## Zr2RuZn (#123)
PET-MAD-S 1.6 (machine-learned potential) results
remark: without LO-TO splitting
ω_max(Γ): 203 cm-1

## Sc3Ni2Zn (#123)
rMS-RPBEl results
formation energy per atom: -0.44 eV atom⁻¹

## Mg4Ag3In (#123)
r2SCAN results
formation energy per atom: -0.19 eV atom⁻¹

## Mo2Si (I4/mcm)
r2SCAN results
bulk resistivity at room temperature: 35.5 μΩ-cm

## Ag3TaSSe3 (R3m), -1.5% biaxial strain in the (0001) plane
r2SCAN results
E_strained − E_unstrained: 1.139 meV/atom
average in-plane stress (tensile positive): -0.412 GPa

## rock-salt ZnO (Fm-3m), -1% uniaxial strain along [001]
HSE06 results
theoretical density: 6.937 g/cc
average nearest-neighbour interatomic distance: 2.116 Å
minimum distance from Zn to its nearest neighbors: 2.116 Å
largest Zn–ligand distance in the first coordination shell: 2.146 Å
average Poisson strain: 0.390 %
measured: unstrained ZnO (rock salt, Fm-3m): density = 6.91 g/cm³

## Sn3S2Se4 (#8), +0.5% biaxial strain in the (001) plane
r²SCAN+D3(BJ) results
remark: without LO-TO splitting
ω_max(Γ): 307 cm-1

## SiO2 (P21/c), -2.4% biaxial strain in the (001) plane, other dimensions held
PBEsol results
frequency of the lowest Γ-point optical mode (negative values denote imaginary frequencies): 24.29 cm-1
relative permittivity ε_r (electronic contribution, averaged over directions): 2.321
static refractive index n(0) averaged over directions: 1.524
measured: unstrained SiO2 (quartz, P3121): refractive index = 1.544 (optical frequencies); unstrained SiO2 (α-quartz, P3121): electronic permittivity = 2.4

## HfZr2SiC4 (#156), -0.75% biaxial strain in the (11-20) plane
DD-r²SCANH results
calculated minimum direct energy gap: 1.603 eV

## ScSb2S4Br (C2/m)
revTPSS results
calculated band gap: 1.29 eV

## Rb2Cu2OSe (Amm2)
PBEsol results
remark: doubtful
relative permittivity ε_r (electronic contribution, averaged over directions): 4.287
static refractive index n(0) averaged over directions: 2.071

## Ti3Ag2Ga (P4/mmm)
r2SCAN results
remark: doubtful
free-carrier plasma energy in the c direction: 2.419 eV

## Al6GaP3As4 (#160)
PBEsol results
calculated minimum direct energy gap: 1.563 eV

## SiSn (#8)
HSE06 results
remark: doubtful
calculated minimum direct energy gap: 0.531 eV

## BaZnCdO3 (#44)
RPA@r²SCAN results
alloy formation enthalpy from the Immm parent compounds BaZn2O3 and BaCd2O3: 22.55 meV/atom

## BaPd2Zn (#166)
r2SCAN results
ρ_0 × λ (∥ c): 29.89 10⁻¹⁶ Ω m²